DFT results

Q: What does transition-state theory on PBE0-D3(BJ) on r2SCAN+rVV10 geometries give for one He atom in amorphous phase of MgAl2O4 (remark: not checked against measurements; a learned potential made the glass; uncertain by an order of magnitude or more; a real film may be far more permeable)?
A: The dilute-gas permeability at 25 °C (log10 of the value in mol/(m s Pa), median of 5 cells) is -39.7, the dilute-gas permeability at 200 °C (log10 of the value in mol/(m s Pa), median of 5 cells) is -30.0 and the dilute-gas permeability at 400 °C (log10 of the value in mol/(m s Pa), median of 5 cells) is -25.1.